Computed values

When a (0001)-oriented slab of Sc₄Ir₂Si (about 15 Å thick (on the ordered crystal's own axes), with Y for the outermost Sc) is calculated with DFT-PBEsol, the mean nearest-neighbour distance is 2.738 Å, the thickness excluding van der Waals radii is 13.30 Å and the substituent–host nearest-neighbor distance in the film is 2.904 Å. We ran DFT-HSE06 on the (001) surface of NaIBr3 (space group P-1) (16.1 Å film) (remark: doubtful: it includes the strain energy of another functional's geometry) and found that its surface formation energy is 0.01 J m⁻².